Simulation summary

formula & case & method & remark & result \\
\hline
amorphous InGaZnO4 & O atom (neighbours Ga at 1.88 Å (which has 4 O), Zn at 1.99 Å (4 O), Zn at 2.11 Å (4 O), In at 2.26 Å (5 O); 1.75 Å from the defect) at an O vacancy (charge +2; the missing O was bonded to 1 In and 2 Zn; nearest metals In at 2.2 Å, Zn at 2.4 Å, Zn at 2.5 Å, Ga at 2.7 Å and Ga at 2.8 Å) & r²SCAN ΔSCF & not checked against measurements; a learned potential made the glass; without the cell's charged background, about 0.2 eV higher per unit of positive charge & core-level O 1s binding-energy shift (relative to its element's mean in the defect-free film) 0.77 eV \\
amorphous mixed oxide of indium, gallium and zinc in the atomic proportions 5:1:6 & O atom (bonded to 2 In and 2 Zn at 1.99 to 2.36 Å), defect-free, quenched sample 4 & r²SCAN & such values missed their lab check; a learned potential made the glass & quadrupole coupling C_Q of ¹⁷O 3.20 MHz; field-gradient asymmetry η 0.56 \\
densified non-crystalline SiO$_{2}$ & one Xe atom, at one cell's bottleneck, in a ring of 9 Si and 9 O atoms, centred 1.83 Å from the nearest atom of the undisturbed glass, closest contact Xe to O 2.68 Å & PBE0-D3(BJ) on r²SCAN+rVV10 geometries & not checked against measurements; the glass is a bond-switching model & barrier to permeation (highest point of the easiest path through the glass, relative to the free gas) 5.29 eV; barrier to diffusion (highest point of the easiest path through the glass, relative to the lowest site) 4.19 eV \\
substitutional Ag at a site 4.1 Å below the Cu(111) surface & - & r²SCAN+rVV10 on rescaled rev-vdW-DF2 geometries & the same calculation in rev-vdW-DF2 missed its lab check on pure metals & substitution energy (Ag taken from solid Ag, Cu returned to solid Cu) 0.54 eV \\
clean (111) facet of Cu$_{2}$O & ordered monolayer of the phosphonic acid C6H2F5O3P (R-PO(OH)2 → RPO3H* + H*, R = pentafluorophenyl, H* on a surface anion) & rev-vdW-DF2 & this kind of calculation missed its lab check; a non-stoichiometric surface may be more stable; at one density or more, includes a rearrangement of the surface; at one density or more, a proton has passed between the heads, so the equation gives their average form & packing density with the lowest energy per molecule (out of 2.15 and 3.23) 3.23 molecules/nm² \\
structurally rearranged, initially clean (001) face of monoclinic HfO$_{2}$ that has adsorbed 17.1 HF molecules per square nanometer & removal of one surface atom as HfF4(g), 1.05 nm² cell & HSE06//r²SCAN+rVV10 & not checked against measurements; a rebuilt layer, which a real surface needn't reach; an upper bound & removal energy (at the easiest site found, with any ligands taken from the surface) 2.30 eV \\
gas-phase reaction of CuI with HCl giving the oxidative-addition product CuHClI & - & PW6B95-D3(BJ)//ωB97X-D3(BJ) & the same calculation in ωB97M-V missed its lab check on activation energies & activation enthalpy at 298 K (from separated reactants, triplet path) 229.4 kJ/mol \\
the gas-phase reaction SnMe3(SiCl3) → SnMe3 + SiCl3 & - & a collision-limit estimate on PBE0-D3(BJ) & not checked against measurements & log10 of an upper bound on the high-pressure rate constant in s⁻¹ (200 °C) -12.2; log10 of an upper bound on the high-pressure rate constant in s⁻¹ (300 °C) -6.7; log10 of an upper bound on the high-pressure rate constant in s⁻¹ (400 °C) -2.8 \\
O at the Σ13 (510)[001] symmetric tilt grain boundary in bcc Mo & one solute atom per 0.76 nm² & PBEsol & the same calculation in r2SCAN missed its lab check & segregation energy from an interstitial site in bulk Mo (negative if bound) (most stable site) -2.52 eV \\
Ca-alloyed BaTiO$_{3}$ perovskite with 3 Ca on the Ba sublattice per 8 formula units & one quasi-random cell, stress-free, space group Pmm2, pseudocubic axes a ≤ b ≤ c, single domain at 0 K and fixed strain & r²SCAN+rVV10 with PBEsol's Born charges and ε∞ & this method missed its lab check; the perovskite cell's tilts and polarity may come from its cation order; the cell is polar, so this may be a frozen ferroelectric's response & permittivity between fields of ±1 MV/cm (along a) 144; polarization induced by 1 MV/cm (along a) 12.65 μC/cm²; energy density stored at 1 MV/cm (along a) 5.44 J/cm³ \\
H in-diffusion saddle point for the Al termination of Al$_{3}$Ta(110) & the most weakly bound atom of an adsorbed layer of 10.0 H atoms/nm² (7 per cell), with the others left on the surface, between its most stable site up to 2.15 Å deep and that 2.15 to 5 Å deep & rev-vdW-DF2 & - & vibrational frequency of H in the fixed host (lower of two modes across the path) 399 cm⁻¹; vibrational frequency of H in the fixed host (higher of two modes across the path) 2038 cm⁻¹ \\
amorphous Ga-Zn oxide (Ga:Zn = 5:1) & Ga atom (neighbours O at 1.81, 1.84, 1.86 and 1.94 Å; nearest metal Ga at 3.06 Å; 3.1 Å from the defect) at an O vacancy (charge +1; the missing O was bonded to 2 Ga and 2 Zn; nearest metals Ga at 2.0 Å, Ga at 2.1 Å, Zn at 2.5 Å, Zn at 2.7 Å and Ga at 3.1 Å) & HSE06 on r²SCAN geometries & not checked against measurements; a learned potential made the glass; this method's Ga and In couplings were 30 to 70% too small in two measured radicals; the isotropic part lacks core polarization; this form is never the stable one in HSE06 & isotropic ⁶⁹Ga hyperfine coupling 116 MHz; principal ⁶⁹Ga hyperfine value (smallest in size) 113 MHz; principal ⁶⁹Ga hyperfine value (middle in size) 114 MHz; principal ⁶⁹Ga hyperfine value (largest in size) 122 MHz \\